Computed values

PBE0-D3(BJ)//ωB97X-D3(BJ) run on gaseous NiFCl, name: chlorofluoronickel (remark: not checked against measurements; a ground state's spin is unsure) finished: adiabatic ionization energy = 11.47 eV
a collision-limit estimate on ωB97M-V//PBE0-D3(BJ) run on gas-phase reaction BiH2(NiPr2) → BiH2 + NiPr2 (remark: not checked against measurements) finished: log10 of an upper bound on the high-pressure rate constant in s⁻¹ (200 °C) = 2.2, log10 of an upper bound on the high-pressure rate constant in s⁻¹ (300 °C) = 5.0, log10 of an upper bound on the high-pressure rate constant in s⁻¹ (400 °C) = 7.0
HISS run on an O vacancy near the interface of Al2O3 on GaN(0001), 1.1 Å into the amorphous Al2O3 from interface 2, the N face, (000-1), of GaN against Al2O3, at a site bonded to 3 Al (remark: one site in one model; one charge is only metastable; the glass itself may hold the carrier; the defect moves or rebonds away from this site; the same calculation in HSE06 missed its lab check) finished: transition level above valence band of GaN (0/-1) = 4.26 eV
ωB97M-V//ωB97X-D3(BJ) run on gas-phase dissociation GeCl3(NEt2)⁻ → GeCl2(NEt2) + Cl⁻ (remark: not checked against measurements) finished: dissociation energy at 0 K = 1.60 eV
transition-state theory with Eckart tunneling on ωB97M-V//ωB97X-D3(BJ) run on the gas-phase silylation PtCl2(CO)2 + SiH2Cl2 → Pt(SiHCl2)Cl(CO)2 + HCl (remark: not checked against measurements; a lower saddle may exist) finished: log10 of the reaction probability per collision (100 °C, high-pressure limit) = -21.8, log10 of the reaction probability per collision (200 °C, high-pressure limit) = -18.4, log10 of the reaction probability per collision (300 °C, high-pressure limit) = -16.2, log10 of the reaction probability per collision (400 °C, high-pressure limit) = -14.6
PBE0-D3(BJ)//ωB97X-D3(BJ) run on the gas-phase ion-pair formation e⁻ + W(CO)4(NH3) → W(CO)4⁻ + NH3⁺ + e⁻ (remark: not checked against measurements) finished: thermochemical threshold energy at 0 K = 9.53 eV
r²SCAN with HSE06 band edges run on IGZO (ZnInGaO4) (R3m), Cr_{Zn} defect (remark: less sure for a partly filled d or f shell; an unsure finite-size correction; the host's gap may be too narrow; this method missed its lab check) finished: transition level above valence band (+3/+2) = 0.61 eV, transition level below conduction band (+3/+2) = 2.42 eV
DFT-r2SCAN run on amorphous mixed oxide of indium, gallium and zinc in the atomic proportions 2:2:1, O atom (bonded to 1 In, 2 Ga and 1 Zn; 3.44 Å from the defect) at interstitial H (charge +1; as a hydroxyl; nearest metals Zn at 2.4 Å, In at 2.4 Å, Zn at 2.6 Å, Ga at 2.7 Å and Zn at 2.9 Å) (remark: not checked against measurements; a learned potential made the glass; without the cell's charged background, about 0.2 eV higher per unit of positive charge; with the core hole its sign may differ) finished: initial-state O 1s binding-energy shift (relative to its element's mean in the defect-free film) = 0.11 eV, initial-state O 1s binding-energy shift (relative to the same atom without the defect) = 0.10 eV
RPBE//rev-vdW-DF2 run on bond scission of adsorbed COH that gives CO* and H* on ruthenium (10-11) finished: activation barrier from the adsorbed reactant = 1.04 eV
harmonic transition-state theory on RPBE//rev-vdW-DF2 run on scission of surface-bound Mo(PF2)2 into surface-bound Mo(PF2) and PF2 on Mo(110) (remark: only an estimate, as no saddle converged; a reactant or product has no intact minimum) finished: log10 of the backward rate constant in s⁻¹ (300 °C, per site at unit coverages) = 6.8
LAK with a full core hole on r²SCAN geometries run on amorphous In-Zn mixed oxide with a molar In-to-Zn ratio of 1:3, O atom (neighbours Zn at 1.91 Å (which has 4 O), Zn at 1.91 Å (4 O), Zn at 1.94 Å (4 O), Zn at 2.05 Å (5 O)), pristine, quenched model 4, 1 eV broadening, energies calibrated against the measured ZnO peak (remark: not checked against measurements; a learned potential made the glass) finished: peak cross-section of the O K-edge absorption (1st of 3 peaks) = 0.96 Mb, peak cross-section of the O K-edge absorption (2nd of 3 peaks) = 1.01 Mb, peak cross-section of the O K-edge absorption (3rd of 3 peaks) = 0.45 Mb
ωB97M(2) with measured sublimation enthalpies run on reaction Rh(EtCp)(cod)(g) + 67/2 N2O(g) → Rh(s) + 15 CO2(g) + 7 H2(g) + 67/2 N2(g) + 7/2 H2O(g), cod: 1,5-cyclooctadiene (remark: the same calculation in ωB97M-V missed its lab check) finished: reaction enthalpy at 298 K = -99.51 eV